Crystal & Space group & Case & Functional & Remark & Result \\
\hline
Pb$_{5}$SnS$_{4}$Se$_{2}$ & #12 & uniaxially strained by -1.5% along [010] & DFT-PBE & - & E$_{strained}$ − E$_{unstrained}$ 1.218 meV atom⁻¹; uniaxial normal stress (compression negative) -0.908 GPa \\
SnGa$_{2}$O$_{4}$ & #40 & [001]–[100] shear strain: +2.25% & GFN1-xTB (tight binding) & doubtful: it relaxed to a cell whose proportions differ from the given one's by over 8% & E$_{strained}$ − E$_{unstrained}$ -18.24 meV atom⁻¹; shear stress component 2.265 GPa \\
HfNI & - & freestanding sheet, biaxial in-plane strain ε = -2% & DFT-PBEsol & - & E$_{strained}$ − E$_{unstrained}$ 13.77 meV atom⁻¹; average in-plane stress (tensile positive) -5.727 N/m \\
SiGe7 & Cm & +1% biaxial strain in the (010) plane & PET-OMAD-S (machine-learned potential) & - & E$_{strained}$ − E$_{unstrained}$ 2.018 meV atom⁻¹; average of the two in-plane principal stresses (tension taken as positive) 1.424 GPa \\
CoPt3GeSi3 & Pm & +1.5% uniaxial strain along [100] & PET-OMat-S (machine-learned potential) & - & E$_{strained}$ − E$_{unstrained}$ 1.420 meV atom⁻¹; uniaxial normal stress (compression negative) 1.994 GPa \\
Sr$_{3}$MgPtO$_{6}$ & #167 & uniaxially strained by +1.6% along [1$\bar{1}$00] & DFT (LDA) & - & E$_{strained}$ − E$_{unstrained}$ 1.652 meV atom⁻¹; uniaxial normal stress (compression negative) 2.747 GPa \\
ReMoO$_{6}$ & #129 & -4.5% biaxial strain parallel to (001) & MACE-MPA-0 (machine-learned potential) & - & E$_{strained}$ − E$_{unstrained}$ 55.78 meV atom⁻¹; average of the two in-plane principal stresses (tension taken as positive) -11.25 GPa \\
L12 FeNi3 & Pm-3m & +1.5% uniaxial strain along [001], other dimensions held & EAM (force field) & - & E$_{strained}$ − E$_{unstrained}$ 2.817 meV atom⁻¹; uniaxial normal stress (compression negative) 5.607 GPa \\
CuSbPCl & #156 & -1.5% biaxial strain parallel to (0001) & DFT (LDA) & - & E$_{strained}$ − E$_{unstrained}$ 2.935 meV atom⁻¹; average of the two in-plane principal stresses (tension taken as positive) -1.531 GPa \\
ordered Ga$_{1.5}$Al$_{0.5}$O$_{3}$ & #8 & uniaxially strained by -2% along [001] & GFN1-xTB (tight binding) & - & E$_{strained}$ − E$_{unstrained}$ 2.561 meV atom⁻¹; uniaxial normal stress (compression negative) -3.731 GPa \\
Ti$_{5}$CN$_{4}$ & #12 & [001]–[010] shear strain: +1.5% & PET-OMat-S (machine-learned potential) & - & E$_{strained}$ − E$_{unstrained}$ 1.236 meV atom⁻¹; shear stress component 2.694 GPa \\
K$_{4}$Ag$_{2}$AsBi & #38 & -1.5% biaxial strain parallel to (001) & PET-MAD-S 1.6+D3(BJ) (machine-learned potential) & - & E$_{strained}$ − E$_{unstrained}$ 1.523 meV atom⁻¹; average of the two in-plane principal stresses (tension taken as positive) -0.534 GPa \\
Sr$_{2}$TiSnO$_{6}$ & #87 & uniaxially strained by -0.8% along [100] & DFT-PBEsol & - & E$_{strained}$ − E$_{unstrained}$ 0.568 meV atom⁻¹; uniaxial normal stress (compression negative) -1.821 GPa \\
Ca$_{2}$TiSiO$_{6}$ & #123 & uniaxially strained by -0.75% along [001] & DFT-PBE & - & E$_{strained}$ − E$_{unstrained}$ 0.562 meV atom⁻¹; uniaxial normal stress (compression negative) -2.038 GPa \\
AlTiGeN & P-6m2 & -1% biaxial strain in the (0001) plane & rev-vdW-DF2 & - & E$_{strained}$ − E$_{unstrained}$ 2.029 meV atom⁻¹; average of the two in-plane principal stresses (tension taken as positive) -2.045 GPa \\
wurtzite ZnSe & #186 & +1.2% biaxial strain parallel to (10$\bar{1}$0) & PBEsol+D3 & - & E$_{strained}$ − E$_{unstrained}$ 2.229 meV atom⁻¹; average of the two in-plane principal stresses (tension taken as positive) 1.270 GPa \\
ordered Sn$_{0.375}$Si$_{0.625}$ & #15 & -3.6% uniaxial deformation along [100], cell otherwise fixed & DFT (LDA) & - & E$_{strained}$ − E$_{unstrained}$ 14.70 meV atom⁻¹; uniaxial normal stress (compression negative) -5.620 GPa \\
Ce$_{2}$SnPbO$_{6}$ & #146 & (0001) plane strained biaxially by +3%, remaining dimensions unchanged & DFT-PBEsol & - & E$_{strained}$ − E$_{unstrained}$ 11.98 meV atom⁻¹; average of the two in-plane principal stresses (tension taken as positive) 3.768 GPa \\
TaW$_{2}$ & #69 & +2% uniaxial deformation along [100], cell otherwise fixed & EAM (force field) & - & E$_{strained}$ − E$_{unstrained}$ 8.017 meV atom⁻¹; uniaxial normal stress (compression negative) 7.617 GPa \\
Li$_{2}$BiAsF$_{12}$ & #2 & +1% uniaxial deformation along [001], cell otherwise fixed & DFT-PBE & - & E$_{strained}$ − E$_{unstrained}$ -0.234 meV atom⁻¹; uniaxial normal stress (compression negative) 0.258 GPa \\
Mg$_{5}$ZnO$_{6}$ & #12 & +1% biaxial strain parallel to (001) & rigid-ion Morse (force field) & - & E$_{strained}$ − E$_{unstrained}$ 1.938 meV atom⁻¹; average of the two in-plane principal stresses (tension taken as positive) 3.212 GPa \\
Ag2ClBr & Imma & +1.2% biaxial strain in the (001) plane & GFN1-xTB (tight binding) & - & E$_{strained}$ − E$_{unstrained}$ 0.913 meV atom⁻¹; average of the two in-plane principal stresses (tension taken as positive) 0.526 GPa \\
SmCo2Ge2 & I4/mmm & -2.4% biaxial strain in the (001) plane, other dimensions held & MACE-MPA-0 (machine-learned potential) & - & E$_{strained}$ − E$_{unstrained}$ 16.25 meV atom⁻¹; average of the two in-plane principal stresses (tension taken as positive) -7.059 GPa \\
KH$_{3}$F$_{4}$ & #167 & uniaxially strained by +4.5% along [1$\bar{1}$00] & DFT (LDA) & doubtful: it relaxed to a cell whose proportions differ from the given one's by over 8% & E$_{strained}$ − E$_{unstrained}$ 3.246 meV atom⁻¹; uniaxial normal stress (compression negative) 2.368 GPa \\
ScGeSbTe4 & R3m & -2% biaxial strain in the (0001) plane & rVV10 & - & E$_{strained}$ − E$_{unstrained}$ 5.598 meV atom⁻¹; average of the two in-plane principal stresses (tension taken as positive) -1.448 GPa \\
AlCu & #166 & -2% biaxial strain parallel to (0001) & MACE-MPA-0 (machine-learned potential) & - & E$_{strained}$ − E$_{unstrained}$ 7.088 meV atom⁻¹; average of the two in-plane principal stresses (tension taken as positive) -4.365 GPa \\
Ti$_{5}$NiBSi$_{2}$ & #38 & (001) plane strained biaxially by +2%, remaining dimensions unchanged & DFT-PBEsol & doubtful & E$_{strained}$ − E$_{unstrained}$ 12.32 meV atom⁻¹ \\
cubic CsPbF3 & Pm-3m & +1.5% biaxial strain in the (001) plane & DFT-PBEsol & - & E$_{strained}$ − E$_{unstrained}$ 1.732 meV atom⁻¹; average of the two in-plane principal stresses (tension taken as positive) 1.463 GPa \\
ordered Sn$_{0.5}$Ge$_{0.5}$TiO$_{4}$ & #47 & uniaxially strained by +1.6% along [001] & DFT-PBE & doubtful: it includes the strain energy of another functional's geometry & E$_{strained}$ − E$_{unstrained}$ -3.106 meV atom⁻¹ \\
AlBN$_{2}$ & #156 & [1$\bar{1}$00]–[11$\bar{2}$0] shear strain: +2.25% & RPBE & - & E$_{strained}$ − E$_{unstrained}$ 1.754 meV atom⁻¹; shear stress component 3.032 GPa \\
NaAgCl$_{2}$ & #123 & (110) plane strained biaxially by +2.4%, remaining dimensions unchanged & SevenNet-l3i5 (machine-learned potential) & - & E$_{strained}$ − E$_{unstrained}$ 5.333 meV atom⁻¹; average of the two in-plane principal stresses (tension taken as positive) 1.466 GPa \\
ordered In$_{0.5}$Al$_{0.5}$As$_{0.5}$Sb$_{0.5}$ & #156 & uniaxially strained by -0.5% along [11$\bar{2}$0] & DFT-PBEsol & - & E$_{strained}$ − E$_{unstrained}$ 0.171 meV atom⁻¹; uniaxial normal stress (compression negative) -0.347 GPa \\